First-principles data

PBEsol predicts that the (001) surface of CoFeP (space group No. 62) (12.9 Å film) has a surface energy of 2.42 J/m². PBE gives the (112̄0) surface of Al₃As₂P (space group No. 156) (4.0 Å film) a calculated E_g of 2.05 eV.